DFT results

Sc3In2GaN6 (space group C2) by GGA-PBEsol (remark: doubtful: it includes the strain energy of another functional's geometry) => ΔE_mix vs. C2 ScInN2 and C2 ScGaN2 10.22 meV/atom